DFT (r2SCAN) run on orthorhombic Ca3RhSn (Fmmm) finished: intensity reflection coefficient at 450 nm = 45 %, intensity reflection coefficient at 550 nm = 57 %, intensity reflection coefficient at 633 nm = 57 %, intensity reflection coefficient at 650 nm = 58 %
DFT (r2SCAN) run on orthorhombic SrCaZn10 (Pmmm) finished: intensity reflection coefficient at 450 nm = 65 %, intensity reflection coefficient at 550 nm = 64 %, intensity reflection coefficient at 633 nm = 61 %, intensity reflection coefficient at 650 nm = 61 %
DFT (r2SCAN) run on monoclinic MoP2 (C2/m) finished: intensity reflection coefficient at 450 nm = 44 %, intensity reflection coefficient at 550 nm = 46 %, intensity reflection coefficient at 633 nm = 46 %, intensity reflection coefficient at 650 nm = 45 %
DFT (r2SCAN) run on orthorhombic FeNi2Ir (Pmmn) finished: intensity reflection coefficient at 450 nm = 67 %, intensity reflection coefficient at 550 nm = 66 %, intensity reflection coefficient at 633 nm = 63 %, intensity reflection coefficient at 650 nm = 63 %
r²SCAN+rVV10 run on hexagonal LaAuBi (P63/mmc) finished: intensity reflection coefficient at 450 nm = 49 %, intensity reflection coefficient at 550 nm = 52 %, intensity reflection coefficient at 633 nm = 54 %, intensity reflection coefficient at 650 nm = 53 %
DFT (r2SCAN) run on tetragonal Pd2Ge (I4/mmm) finished: intensity reflection coefficient at 450 nm = 43 %, intensity reflection coefficient at 550 nm = 58 %, intensity reflection coefficient at 633 nm = 63 %, intensity reflection coefficient at 650 nm = 64 %
DFT (r2SCAN) run on YPd2Ga (R-3m) finished: intensity reflection coefficient at 450 nm = 40 %, intensity reflection coefficient at 550 nm = 48 %, intensity reflection coefficient at 633 nm = 59 %, intensity reflection coefficient at 650 nm = 61 %
DFT (r2SCAN) run on rhombohedral LaHfZn17 (R3m) finished: intensity reflection coefficient at 450 nm = 66 %, intensity reflection coefficient at 550 nm = 61 %, intensity reflection coefficient at 633 nm = 61 %, intensity reflection coefficient at 650 nm = 62 %
DFT (r2SCAN) run on Mg14InAl (P4/mmm) finished: intensity reflection coefficient at 450 nm = 89 %, intensity reflection coefficient at 550 nm = 89 %, intensity reflection coefficient at 633 nm = 89 %, intensity reflection coefficient at 650 nm = 88 %
DFT (r2SCAN) run on tetragonal AcMg2In2 (I4/mmm) finished: intensity reflection coefficient at 450 nm = 52 %, intensity reflection coefficient at 550 nm = 55 %, intensity reflection coefficient at 633 nm = 57 %, intensity reflection coefficient at 650 nm = 58 %
DFT (r2SCAN) run on hexagonal La3PtCu2In3 (P-62m) finished: intensity reflection coefficient at 450 nm = 56 %, intensity reflection coefficient at 550 nm = 54 %, intensity reflection coefficient at 633 nm = 54 %, intensity reflection coefficient at 650 nm = 54 %
DFT (r2SCAN) run on orthorhombic Y3Ru2Ga3 (Cmcm) finished: intensity reflection coefficient at 450 nm = 47 %, intensity reflection coefficient at 550 nm = 52 %, intensity reflection coefficient at 633 nm = 57 %, intensity reflection coefficient at 650 nm = 57 %
DFT (r2SCAN) run on monoclinic Ti4AlSn (C2/m) finished: intensity reflection coefficient at 450 nm = 52 %, intensity reflection coefficient at 550 nm = 54 %, intensity reflection coefficient at 633 nm = 54 %, intensity reflection coefficient at 650 nm = 55 %
DFT (r2SCAN) run on monoclinic PtAuZn6 (C2/m) finished: intensity reflection coefficient at 450 nm = 61 %, intensity reflection coefficient at 550 nm = 72 %, intensity reflection coefficient at 633 nm = 76 %, intensity reflection coefficient at 650 nm = 76 %
DFT (r2SCAN) run on cubic Lu3CdN (Pm-3m) finished: intensity reflection coefficient at 450 nm = 48 %, intensity reflection coefficient at 550 nm = 47 %, intensity reflection coefficient at 633 nm = 42 %, intensity reflection coefficient at 650 nm = 42 %
DFT (r2SCAN) run on tetragonal Rh2TiIn (P4/mmm) finished: intensity reflection coefficient at 450 nm = 50 %, intensity reflection coefficient at 550 nm = 49 %, intensity reflection coefficient at 633 nm = 48 %, intensity reflection coefficient at 650 nm = 47 %
DFT (r2SCAN) run on trigonal ScHfCS (P-3m1) finished: intensity reflection coefficient at 450 nm = 36 %, intensity reflection coefficient at 550 nm = 33 %, intensity reflection coefficient at 633 nm = 36 %, intensity reflection coefficient at 650 nm = 36 %
DFT (r2SCAN) run on Ca5Ga (P4/mmm) finished: intensity reflection coefficient at 450 nm = 53 %, intensity reflection coefficient at 550 nm = 69 %, intensity reflection coefficient at 633 nm = 74 %, intensity reflection coefficient at 650 nm = 74 %
DFT (r2SCAN) run on tetragonal TlMnSeF2 (P4/mmm) finished: intensity reflection coefficient at 450 nm = 51 %, intensity reflection coefficient at 550 nm = 37 %, intensity reflection coefficient at 633 nm = 30 %, intensity reflection coefficient at 650 nm = 29 %
DFT (r2SCAN) run on CoRuGa2 (P4/mmm) finished: intensity reflection coefficient at 450 nm = 42 %, intensity reflection coefficient at 550 nm = 45 %, intensity reflection coefficient at 633 nm = 50 %, intensity reflection coefficient at 650 nm = 51 %
DFT (r2SCAN) run on tetragonal Sc2InGa (P4/mmm) finished: intensity reflection coefficient at 450 nm = 51 %, intensity reflection coefficient at 550 nm = 50 %, intensity reflection coefficient at 633 nm = 48 %, intensity reflection coefficient at 650 nm = 47 %
DFT (r2SCAN) run on tetragonal SrPdAl6 (P4/mmm) finished: intensity reflection coefficient at 450 nm = 58 %, intensity reflection coefficient at 550 nm = 55 %, intensity reflection coefficient at 633 nm = 50 %, intensity reflection coefficient at 650 nm = 50 %
DFT (r2SCAN) run on Sr4YZn5 (P4/mmm) finished: intensity reflection coefficient at 450 nm = 56 %, intensity reflection coefficient at 550 nm = 54 %, intensity reflection coefficient at 633 nm = 56 %, intensity reflection coefficient at 650 nm = 56 %
DFT (r2SCAN) run on HfRh5Zn4 (P4/mmm) finished: intensity reflection coefficient at 450 nm = 46 %, intensity reflection coefficient at 550 nm = 50 %, intensity reflection coefficient at 633 nm = 51 %, intensity reflection coefficient at 650 nm = 51 %
DFT (r2SCAN) run on Ni12P5 (I4/m) finished: intensity reflection coefficient at 450 nm = 45 %, intensity reflection coefficient at 550 nm = 52 %, intensity reflection coefficient at 633 nm = 55 %, intensity reflection coefficient at 650 nm = 56 %
DFT (r2SCAN) run on tetragonal Au2CuAl (I-4m2) finished: intensity reflection coefficient at 450 nm = 58 %, intensity reflection coefficient at 550 nm = 65 %, intensity reflection coefficient at 633 nm = 69 %, intensity reflection coefficient at 650 nm = 69 %
DFT (r2SCAN) run on Rb2Au3Tl (Pmma) finished: intensity reflection coefficient at 450 nm = 49 %, intensity reflection coefficient at 550 nm = 53 %, intensity reflection coefficient at 633 nm = 56 %, intensity reflection coefficient at 650 nm = 56 %
DFT (r2SCAN) run on monoclinic Ag5PSe6 (C2/m) finished: intensity reflection coefficient at 450 nm = 33 %, intensity reflection coefficient at 550 nm = 29 %, intensity reflection coefficient at 633 nm = 36 %, intensity reflection coefficient at 650 nm = 40 %
DFT (r2SCAN) run on cubic NiCuAuZn (F-43m) finished: intensity reflection coefficient at 450 nm = 59 %, intensity reflection coefficient at 550 nm = 60 %, intensity reflection coefficient at 633 nm = 56 %, intensity reflection coefficient at 650 nm = 55 %
DFT (r2SCAN) run on orthorhombic Nb4VB6 (Cmmm) finished: intensity reflection coefficient at 450 nm = 49 %, intensity reflection coefficient at 550 nm = 50 %, intensity reflection coefficient at 633 nm = 53 %, intensity reflection coefficient at 650 nm = 53 %
DFT (r2SCAN) run on cubic NiAlAs (F-43m) finished: intensity reflection coefficient at 450 nm = 51 %, intensity reflection coefficient at 550 nm = 46 %, intensity reflection coefficient at 633 nm = 44 %, intensity reflection coefficient at 650 nm = 44 %
DFT (r2SCAN) run on rhombohedral SrAgAuZn (R3m) finished: intensity reflection coefficient at 450 nm = 63 %, intensity reflection coefficient at 550 nm = 69 %, intensity reflection coefficient at 633 nm = 72 %, intensity reflection coefficient at 650 nm = 73 %